DFT results

With rSCAN, we obtain for Rb2IBrF2 (Cmcm) (remark: doubtful: it includes the strain energy of another functional's geometry) an E_f of -1.99 eV/atom.
With SG4, we obtain for TiWSi2C4 (P3m1) an E_f of 0.07 eV/atom.
Calculations on Ti4ZrN4 (I4/m) with SevenNet-l3i5 (machine-learned potential) yield an E_f of -1.62 eV/atom.
Calculations on Ag2ZnSnTe4 (I-4) with SOGGA yield an E_f of -0.13 eV/atom.
Calculations on CaRh2O6 (P-31m) with DFT-LDA (remark: doubtful) yield an E_f of -1.59 eV/atom.
Calculations on Ba2CaTa2O8 (R-3m) with HSE06 hybrid DFT (remark: doubtful: it includes the strain energy of another functional's geometry) yield an E_f of -2.99 eV/atom.
With optB88-vdW, we obtain for Rb4K4Se3S (Pm) (remark: doubtful: it includes the strain energy of another functional's geometry) an E_f of -1.23 eV/atom.
Calculations on ZrNiGe (P4/nmm) with WC (remark: doubtful: it includes the strain energy of another functional's geometry) yield an E_f of -0.82 eV/atom.
Calculations on ZrAg5O3 (P31m) with optB88-vdW (remark: doubtful: it includes the strain energy of another functional's geometry) yield an E_f of -0.95 eV/atom.
Calculations on TaCuGa2 (P4/mmm) with DFT-LDA yield an E_f of -0.22 eV/atom.
With HSE06 hybrid DFT, we obtain for SrMo2Si2C (P4/mmm) an E_f of -0.29 eV/atom.
With PET-OMat-S (machine-learned potential), we obtain for hR24-tungsten triboride an E_f of -0.26 eV/atom.
With DFT (PBEsol), we obtain for Ir3PtSn8 (Pm-3m) an E_f of -0.37 eV/atom.
With BLYP, we obtain for ZrNiAgAl (P-6m2) (remark: doubtful: it includes the strain energy of another functional's geometry) an E_f of -0.32 eV/atom.
With PET-OMat-S (machine-learned potential), we obtain for TaAu2Al (P63/mmc) an E_f of 0.00 eV/atom.
Calculations on Hg2CuTi-type Ti2CoGa with SevenNet-l3i5 (machine-learned potential) yield an E_f of -0.28 eV/atom.